First-principles data

2H-WSe2, neutral Li interstitial, in-plane strain: +1% biaxial, plane: (0001), cell size: 24 atoms, μ_Se at the Se-rich limit
functional: r2SCAN+rVV10
remark: doubtful: it includes the strain energy of another functional's geometry
E_form: 0.06 eV

triclinic WMoTe2SSe [P1, triclinic], Ta incorporated on the Mo sublattice (site 2 of 2), site fraction 1/4
functional: optB88-vdW
remark: doubtful: it includes the strain energy of another functional's geometry
substitution energy: -0.29 eV

tetragonal HfVZn6 [P4/mmm, tetragonal]
functional: DFT-PBE
atomic volume: 15.2 A^3/atom

tetragonal BaMn2As2(101) slab [I4/mmm, tetragonal], film thickness 7.5 Å
functional: AM05
remark: not the ground state; doubtful: it includes the strain energy of another functional's geometry
surface energy: 1.02 J m⁻²

PtTe [R-3m], sheet, 1 layer
functional: r2SCAN+rVV10
work function: 4.77 eV

orthorhombic AgCuCd [Imma, orthorhombic]
functional: optB88-vdW
density of states within about 0.4 eV of the Fermi energy: 0.333 states/eV per atom

rock-salt ScN [Fm-3m], (001) surface, 8.9 Å film
functional: DFT-PBEsol
work function: 3.56 eV

tetragonal Cd2SSe(110) slab [P4/mmm, tetragonal], film thickness 10.9 Å
functional: RPBE
calculated Eg^dir: 1.054 eV

tetragonal FeNiPt2 [P4/mmm, tetragonal]
functional: DFT-PBEsol
atomic volume: 13.2 A^3/atom

YCI [C2/m]
functional: PBE+D3(BJ)
mean layer spacing: 10.33 Å

B2 TiRu, Sc incorporated on the Ti sublattice, site fraction 1/16
functional: DFT-r2SCAN
density of states within about 0.4 eV of the Fermi energy: 0.232 states/eV per atom

TiMo [Cmmm]
functional: DFT (LDA)
atomic volume: 15.0 A^3/atom

rhombohedral Co3PdSi4 [R3, rhombohedral], neutral Si-site vacancy (next to 6 Co, 1 Pd and 6 Si), 32-atom simulation cell, with respect to the elemental phases
functional: DFT-PBEsol
E_form: 1.35 eV

fluorite-type SrCl2 [Fm-3m], neutral Sr vacancy, 24-atom cell
functional: LAK
M_tot per cell: 2 μB
highest spin moment of any atom: 0.154 μB

tetragonal NbSiAs(100) slab [P4/nmm, tetragonal], film thickness 7.0 Å
functional: DFT-r2SCAN
density of states within about 0.2 eV of the Fermi energy: 0.530 states/eV per atom

NaBi [P4/mmm], neutral Na-on-Bi antisite, 32-atom cell
functional: r2SCAN+D3(BJ)
density of states within about 0.4 eV of the Fermi energy: 0.342 states/eV per atom

monoclinic TaPtS3Se [Pm, monoclinic], freestanding sheet, 1L
functional: PBE+D3(BJ)
cleavage energy Ecl: 0.51 J m⁻²

orthorhombic Mg2SnO4(010) slab [Pbam, orthorhombic], film thickness 9.8 Å
functional: DFT-PBEsol
electron affinity (EA): 3.67 eV

zinc-blende BP, Se incorporated on the P sublattice, site fraction 1/27
functional: DFT-PBEsol
calculated maximum gap around the Fermi energy: 1.035 eV
calculated energy gap between occupied and unoccupied states: 0.000 eV
experiment: undoped BP (F-43m): band gap = 2.0 eV (298 K)

rhombohedral ZnSiPAs(11-20) slab [R3m, rhombohedral], film thickness 7.7 Å
functional: DFT (LDA)
ionization potential (IP): 5.41 eV

hexagonal AgIn3 [P6_3/mmc, hexagonal]
functional: PW91
density of states within about 0.4 eV of the Fermi energy: 0.408 states/eV per atom

GaH3 [Fd-3m]
functional: AM05
atomic volume: 12.6 A^3/atom

orthorhombic WMo3Te8 [Pmm2, orthorhombic], neutral Mo-site vacancy (site 2 of 3), 24-atom supercell
functional: r2SCAN+rVV10
remark: doubtful: the moment doesn't fit the electron count, so bands are partly filled on this k-mesh
M_tot per cell: 0.664 μB
highest spin moment of any atom: 0.196 μB

wurtzite ZnS [P63mc]
functional: PBE+D3(BJ)
calculated E_gap: 2.28 eV
experiment: band gap = 3.91 eV (2H, 2 K, gap at Gamma)